Calculated properties

oxygen vacancy in low-density amorphous InGaZnO4 (5.53 g/cm³), structure 2, 168 atoms per cell; r2SCAN + transition-state theory (remark: a learned potential made the glass; not checked against measurements); log₁₀ D_eff (cm² s⁻¹) at 100 °C, accounting for trapping in charge state 0, with the Fermi level at the conduction-band minimum: -26.4; log₁₀ D_eff (cm² s⁻¹) at 200 °C, accounting for trapping in charge state 0, with the Fermi level at the conduction-band minimum: -21.4; log₁₀ D_eff (cm² s⁻¹) at 300 °C, accounting for trapping in charge state 0, with the Fermi level at the conduction-band minimum: -18.2; log₁₀ D_eff (cm² s⁻¹) at 400 °C, accounting for trapping in charge state 0, with the Fermi level at the conduction-band minimum: -15.9
hydrogen interstitial defect in a-Ga-Zn-O, Ga/Zn = 1/1, structure 8, 162 atoms per cell; HISS + transition-state theory with r2SCAN prefactors (remark: a learned potential made the glass; the activation energy is too high, to judge by measurements); log₁₀ D_eff (cm² s⁻¹) at 100 °C, accounting for trapping in charge state -1, with the Fermi level at the conduction-band minimum: -18.9; log₁₀ D_eff (cm² s⁻¹) at 200 °C, accounting for trapping in charge state -1, with the Fermi level at the conduction-band minimum: -15.1; log₁₀ D_eff (cm² s⁻¹) at 300 °C, accounting for trapping in charge state -1, with the Fermi level at the conduction-band minimum: -12.6; log₁₀ D_eff (cm² s⁻¹) at 400 °C, accounting for trapping in charge state -1, with the Fermi level at the conduction-band minimum: -10.9